Computed values

- Mg2PdZn5 (space group No. 139): r²SCAN elastic tensor component C11 144 GPa, elastic tensor component C12 45.3 GPa, elastic tensor component C13 71.8 GPa, elastic tensor component C33 109 GPa, elastic tensor component C44 46.2 GPa, elastic tensor component C66 0.9 GPa
- Au(AsF6)2 (space group No. 2): r2SCAN+rVV10 elastic tensor component C11 23.2 GPa, elastic tensor component C12 10.9 GPa, elastic tensor component C13 15.6 GPa, elastic tensor component C22 49.0 GPa, elastic tensor component C23 16.5 GPa, elastic tensor component C33 37.6 GPa